DD-PBE0 on HSE06 geometries run on rutile TiO2, substitutional ruthenium on the titanium site, charge +3, spin 1/2, about Cs symmetry, nucleus: Ru with 6 O at 1.74 to 2.13 Å, part of the defect and with the most spin (remark: transition-metal guests' couplings missed their lab check; the orbital term is left out, and may be large) finished: A_iso(¹⁰¹Ru) = 62.8 MHz, axial component b of the ¹⁰¹Ru hyperfine tensor (A∥ = A_iso + 2b) = 31.4 MHz
PBEsol on HSE06 geometries run on wurtzite GaN (space group P6_3mc, hexagonal), substitutional ruthenium on the gallium site, charge -1, spin 2, about Cs symmetry, nucleus: Ru with 4 N at 2.13 to 2.16 Å, part of the defect and with the most spin (remark: transition-metal guests' couplings missed their lab check; the ground state is unsure; the orbital term is left out, and may be large) finished: A_iso(¹⁰¹Ru) = 35.2 MHz, axial component b of the ¹⁰¹Ru hyperfine tensor (A∥ = A_iso + 2b) = -8.47 MHz